First-principles data

Al5P2As2Sb (Cm), (010) surface, 4.0 Å film / r²SCAN / surface energy per unit area 0.66 J m-2
La3In2 (Immm), (010) surface, t_film = 11.1 Å / HSE06 / calculated energy band gap 0.00 eV